Calculated properties

crystal; symmetry; system; functional; remark; E_vac − E_VBM [eV]; measured
GaAlAs2; P3m1; (11-20) surface, 10.1 Å film; PBEsol; -; 5.24; -
BiSbTe3; R-3m; ultrathin sheet, 1-layer; LDA; -; 5.33; -
open-framework silicon (Si24); -; (001)-oriented surface, H-terminated 19.0 Å slab; PBE; -; 4.38; -
ScInN2; C2/m; (010)-oriented surface, slab thickness = 6.5 Å; PBE; -; 4.35; -
zirconium titanate (ZrTiO4); I-4m2; (100)-oriented surface, slab thickness = 5.9 Å; PBEsol; -; 6.69; -
SnSi2CGe2; Cm; (010)-oriented surface, slab thickness = 3.7 Å; PBE; -; 4.80; -
zirconium germanate (ZrGeO4); Cmmm; (010)-oriented surface, slab thickness = 6.7 Å; PBEsol; -; 7.55; -
Al2AsSb; R3m; (11-20) surface, 6.3 Å film; PBE; -; 5.04; -
WSSe; R3m; ultrathin sheet, 1-layer; SCAN; doubtful; 5.97; -
rock-salt ytterbium monosulfide; Fm-3m; (001)-oriented surface, slab thickness = 17.0 Å; PBE+D3(BJ); 4f levels left out; 4.95; -
aluminum nitride (AlN); F-43m; (110)-oriented surface, slab thickness = 7.7 Å; PBE; -; 5.41; AlN (P63mc): ionisation energy 9.5 eV (air-exposed epitaxial film, unchanged after sputter and anneal, synchrotron ARUPS)
AsP; -; neutral As-on-P antisite (site 3 of 3) in a sheet, 36-atom cell; PBEsol; -; 4.50; -